| formula | symmetry | case | functional | remark | result |
|---|---|---|---|---|---|
| polar orthorhombic Pca21 phase of HfO2 in which yttrium replaces 6.25% of the cations, filling consecutive cation planes normal to c one at a time, and 1.56% of the oxygen atoms are removed for charge balance | - | homogeneous switching, Pca2_1 → Pbcm → Pca2_1 with O crossing the cation planes, stress-free Hf30Y2O63 cell | r2SCAN+rVV10 | not checked against measurements | switching barrier Eb 154.4 meV per formula unit; E_reversed − E_initial (dopants fixed in place) -0.1 meV per formula unit; ½ΔP on switching, c-axis component 66.2 μC/cm2 |
| third transition state in the aqueous cleavage of the Si-Si bond of SiF3-SiF3 (a cluster model of silicon) by water | - | 3 further explicit waters, in pure water, associative path; at this point: Si-Si breaks | ωB97M-V/SMD//B3LYP-D4 | - | Si–Si(leaving group) Wiberg bond index 0.20; central Si atomic charge (IAO) 2.03 e; IAO charge on the leaving Si 1.06 e |
| Hf at the Σ3 symmetric tilt boundary with (112) boundary plane and [1-10] tilt axis in fcc Rh | - | replacing the least crowded rhodium atom, one solute atom for every 0.71 nm² | r2SCAN meta-GGA | this method missed its lab check | segregation energy from substitutional solution in bulk rhodium (negative when the solute is bound) -0.21 eV |
| cubic ZrC (zirconium carbide) | Fm-3m | stretched along [110], otherwise unconstrained | GGA-PBEsol | the same calculation in r2SCAN missed its lab check; in r2SCAN an instability sets in before the peak | ideal tensile strength (first maximum of the true stress) 54.4 GPa |
| polar orthorhombic (Pca21) ZrO2 with Nb on 6.25% of the cation sites and N on 3.12% of the anion sites | - | stress-free, one quasi-random Zr30Nb2O62N2 cell, uniform polarization reversal through the tetragonal structure | r2SCAN meta-GGA | not checked against measurements | switching barrier Eb 35.0 meV per formula unit; E_reversed − E_initial (dopants fixed in place) -0.2 meV per formula unit; ½ΔP on switching, c-axis component 50.7 μC/cm2 |
| Ta_6 cluster supported on a MoSe2 monolayer | - | no chemical reaction with the support | r2SCAN+rVV10 | this method missed its lab check; rests on an intact structure that is metastable against reacting with the surface; the flat form isn't level | heaped or upright form energy, taken relative to the flat-lying form -3.88 eV |
| InGaZnO4 (amorphous, surface OH: 6.9 nm⁻²) | - | band of the O-H stretch of hydrogen-bonded OH bonded to Hf and In (one mode per cell) at the reacting site before the step O-H* + O-HfCl3* → (O)2HfCl2* + HCl (earlier: HfCl4 binds at O-H and loses Cl as HCl), slab model with a cell area of 1.2 nm² | r2SCAN+rVV10 | one small patch, and a learned potential made the glass | average length of the stretching bonds 1.002 angstrom; longitudinal interatomic force constant (Cartesian IFC) of the bond 31.3 eV/Å²; H-bond contact distance between H and O 1.61 angstrom |
| surface reaction CCCHC(C)O* → CHCC* + CCO* on η2 CuAl(001) (Al/Cu termination, b < c < a setting) | - | - | optB88-vdW//rev-vdW-DF2 | not checked against measurements; the surface itself rearranges | energy of reaction with all species adsorbed separately 0.73 eV |
| first intermediate in the aqueous cleavage of the Zr-O bond of Zr(OSiH3)2(OH)-OSiH3 (a cluster model of a silicate of Zr) by H2O2 (keeping its O-O bond) | - | 3 further explicit waters, etchant at 1 mol/L, a path on which the metal first binds the new group; at this point: with the bond whole and a new group other than water on the metal | B3LYP-D4/C-PCM | - | Zr–O(leaving group) distance 1.999 angstrom |
| beta-silicon nitride | - | Ag_{Si} center, charge -1, spin 1, about Cs symmetry, nucleus: Si with 4 N at 1.64 to 1.75 Å, 3.0 Å from the atom with the most spin, mean of 2 alike | DD-PBE0 on HSE06 geometries | - | local spin population from Voronoi analysis 0.000 electrons |
| cubic C (carbon) | Fd-3m | Cl_{i} center, q = +1 | PBEsol (partly with r2SCAN force constants) + T-matrix | not checked against measurements; from a small supercell, whose images affect the defect strongly | lowest resonance frequency in phonon scattering from the phase shifts, including broad resonances 5.8 THz |
| the gas-phase dissociative electron attachment e⁻ + VCp(OH) → V(OH)⁻ + Cp | - | - | B2GP-PLYP-D3(BJ)//ωB97X-D3(BJ) | not checked against measurements | thermodynamic threshold (T = 0 K) 3.98 eV |
| SiO2/4H-SiC(1-100) stack | - | Si atom (bonded to 4 O at 1.58 to 1.81 Å; 3.9 Å from the defect's centre; 3.0 Å into the amorphous SiO2 from the interface) at an O vacancy (charge +1; spin moment 1 μB; 4.6 Å into the amorphous SiO2 from the interface) in a stack | r2SCAN ΔSCF on HSE06 geometries | atoms' shifts narrowly missed their lab check; one small model of the interface; the mean of any spin-split line; atoms move off their sites; the frozen core made Si's shifts 12% too large in test molecules; includes this model's interface dipole; not converged with the cell's size | Si 2p core-level shift relative to the mean binding energy inside defect-free 4H-SiC 3.59 eV |
| Nb_6 on bare Ge(100)-p(2×2) featuring buckled surface dimers, no passivation | - | lowest total energy among the structures sampled, no cluster-surface reaction | rev-vdW-DF2 | the same calculation in r2SCAN+rVV10 missed its lab check; may include a change of the surface itself; an atom lies within the surface; a larger cell may hold a lower, longer shape; rests on an intact structure that is metastable against reacting with the surface; the program warned about an electronic state | cohesive energy per atom of the adsorbed cluster, including its bonding to the surface, vs. free atoms (positive = bound) 6.42 eV |
| amorphous Ta2O5 with 4.7×10¹⁴ OH/cm² | - | reaction O-Zr(NMe2)3* + H2O → O-Zr(NMe2)2(OH)* + HNMe2 (co-reactant's ligand exchange; following O-H* + Zr(NMe2)4 → O-Zr(NMe2)3* + HNMe2; the grafted Zr is bonded to two O and one OH of the surface), 1.27 nm² simulation cell | r2SCAN+rVV10 | one patch of a glass that a learned potential made; the reference surface relaxed to a lower form; the starting fragment isn't quite the equation's | d(H–N) at the TS (bond formed) 1.68 angstrom; d(Zr–O) at the TS (bond formed) 3.03 angstrom; transition-state interatomic distance of the O–H bond broken in the reaction 1.01 angstrom; transition-state interatomic distance of the Zr–N bond broken in the reaction 2.13 angstrom; lower bound on ν‡ (imaginary mode, absolute value) 79 cm⁻¹ |
| the aqueous cleavage of the Ge-O bond of Ge(OH)-OGeOH (a cluster model of GeO) by H3PO4 | - | 3 further explicit waters, etchant at 1 mol/L, associative path | LC-ωPBE-D3(BJ)/SMD//B3LYP-D4 | this method missed its lab check | relative Gibbs energy of the pre-reactive complex (25 °C, separated reactants as zero) 10.9 kJ mol⁻¹; relative Gibbs energy of intermediate 1 (adduct, 25 °C, separated reactants = 0) -18.6 kJ mol⁻¹; free energy of intermediate 2 (an adduct) with respect to the isolated reactants at 25 °C -21.4 kJ mol⁻¹; free energy of the product complex with respect to the isolated reactants at 25 °C -13.6 kJ mol⁻¹ |